DFT results

formula; symmetry; theory; E_mix (ref. LuScTl2Se4 and InScTl2Se4, both P2/m) [meV/atom]
LuInSc2Tl4Se8; C2/m; r²SCAN; 5.662